Computed values

CaO (space group P6_3/mmc)
functional: r²SCAN
Ca RMS displacement per axis at 0 K: 0.046 Å
O RMS displacement per axis at 0 K: 0.058 Å

NiSnB2O6 (space group R-3)
functional: r2SCAN+U
Ni RMS displacement per axis at 0 K: 0.038 Å
Sn RMS displacement per axis at 0 K: 0.030 Å
B RMS displacement per axis at 0 K: 0.050 Å
O RMS displacement per axis at 0 K: 0.052 Å

PtYAs (space group P6_3/mmc)
functional: r²SCAN
Y RMS displacement per axis at 0 K: 0.041 Å
Pt RMS displacement per axis at 0 K: 0.035 Å
As RMS displacement per axis at 0 K: 0.040 Å

MnGe2O6 (space group P4_2/mnm)
functional: r2SCAN+U
Mn RMS displacement per axis at 0 K: 0.032 Å
Ge RMS displacement per axis at 0 K: 0.032 Å
O RMS displacement per axis at 0 K: 0.049 Å

ZnMg6CaO8 (space group P4/mmm)
functional: r²SCAN
Ca RMS displacement per axis at 0 K: 0.039 Å
Mg RMS displacement per axis at 0 K: 0.050 Å
Zn RMS displacement per axis at 0 K: 0.040 Å
O RMS displacement per axis at 0 K: 0.054 Å

Ga5Gd3O12 garnet
functional: r²SCAN
Gd RMS displacement per axis at 0 K: 0.030 Å
Ga RMS displacement per axis at 0 K: 0.035 Å
O RMS displacement per axis at 0 K: 0.053 Å

Ag5LaBa2S6 (space group C2/m)
functional: r²SCAN
Ag RMS displacement per axis at 0 K: 0.050 Å
Ba RMS displacement per axis at 0 K: 0.041 Å
La RMS displacement per axis at 0 K: 0.036 Å
S RMS displacement per axis at 0 K: 0.054 Å

Mg2SrF6 (space group P-31m)
functional: r²SCAN
Sr RMS displacement per axis at 0 K: 0.042 Å
Mg RMS displacement per axis at 0 K: 0.051 Å
F RMS displacement per axis at 0 K: 0.065 Å

Bi2Te (space group P-3m1)
functional: r2SCAN+rVV10
Bi RMS displacement per axis at 0 K: 0.039 Å
Te RMS displacement per axis at 0 K: 0.042 Å

SrAs (space group P-62m)
functional: r2SCAN+rVV10
Sr RMS displacement per axis at 0 K: 0.043 Å
As RMS displacement per axis at 0 K: 0.045 Å

AlSrSi (space group P-6m2)
functional: r²SCAN
Sr RMS displacement per axis at 0 K: 0.043 Å
Al RMS displacement per axis at 0 K: 0.060 Å
Si RMS displacement per axis at 0 K: 0.057 Å

CrVO4-type InPO4 (space group Cmcm)
functional: r²SCAN
In RMS displacement per axis at 0 K: 0.035 Å
P RMS displacement per axis at 0 K: 0.039 Å
O RMS displacement per axis at 0 K: 0.056 Å

huntite-type DyAl3B4O12
functional: r²SCAN
Dy RMS displacement per axis at 0 K: 0.032 Å
Al RMS displacement per axis at 0 K: 0.042 Å
B RMS displacement per axis at 0 K: 0.049 Å
O RMS displacement per axis at 0 K: 0.052 Å

FeMnSbO6 (space group P4_2nm)
functional: r2SCAN+U
Mn RMS displacement per axis at 0 K: 0.033 Å
Fe RMS displacement per axis at 0 K: 0.038 Å
Sb RMS displacement per axis at 0 K: 0.028 Å
O RMS displacement per axis at 0 K: 0.052 Å

Sr2MgAs2 (space group Cmc21)
functional: r2SCAN+rVV10
Sr RMS displacement per axis at 0 K: 0.045 Å
Mg RMS displacement per axis at 0 K: 0.058 Å
As RMS displacement per axis at 0 K: 0.044 Å

PdBaSi3 (space group I4mm)
functional: r²SCAN
Ba RMS displacement per axis at 0 K: 0.036 Å
Pd RMS displacement per axis at 0 K: 0.037 Å
Si RMS displacement per axis at 0 K: 0.055 Å